With r2SCAN+SOC, we obtain for the (100) surface of V5Ga3 (I-4m2) (3.6 Å film) (remark: doubtful: it includes the strain energy of another functional's geometry) a surface energy of 2.27 J m-2. Calculations on the (11-20) surface of Ba4SSe3 (R-3m) (9.2 Å film) with HISS yield a theoretical energy gap of 3.13 eV. With r2SCAN+rVV10, we obtain for gallium at the platinum position in 1T-PtS$_2$ (1/9 substitution) a lattice constant a of 3.550 angstrom, a unit-cell edge length c of 5.115 angstrom, a mean dopant–neighbour distance over the 6 closest atoms of 2.434 angstrom and a relative change in volume per atom of -1.716 %. With TM, we obtain for SnCuAu$_2$ (R3m) a DOS within ~0.4 eV of E$_F$ of 0.349 states/eV per atom. With LDA, we obtain for the (010) surface of Ti3B4 (Immm) (8.1 Å film) (remark: doubtful: it includes the strain energy of another functional's geometry) a surface energy of 4.00 J m-2. With r2SCAN-L, we obtain for Rb<sub>2</sub>KAt<sub>3</sub> (P-3m1, trigonal) a theoretical widest DOS gap near the Fermi level E$_F$ of 3.380 eV and a theoretical energy gap between occupied and unoccupied states of 3.380 eV. With N12-SX, we obtain for the (110) surface of CdPo (F-43m) (14.2 Å film) a CBM depth below vacuum of 3.99 eV. Calculations on calcium at the sodium position in Ba$_2$LiNaH$_6$ (P4/mmm) (1/4 substitution) with r2SCAN+D3(BJ) (remark: doubtful) yield a total spin magnetic moment of the cell of 0.001 μ_B and a largest atomic spin magnetic moment of 0.000 μ_B. With r²SCAN, we obtain for Tc$_2$P$_3$ (C2/m) a cell volume per atom of 14.3 Å3/atom. With HSE, we obtain for CsTeSe$_3$(001) surface (P2$_1$/c) (film thickness 13.1 Å) a theoretical direct gap E$_g$,dir of 1.550 eV. Calculations on a sheet of Ga$_2$Te$_5$ (Cmc2$_1$) (thickness of 2 layers) with LDA yield a m$_e$* of 0.22 m₀. Calculations on Cu$_4$PdMn (F-43m) with PBEsol+DMFT yield a largest long-lived d-shell local moment in the paramagnetic state of 3.892 μ_B and a max. instantaneous d moment of 3.976 μ_B.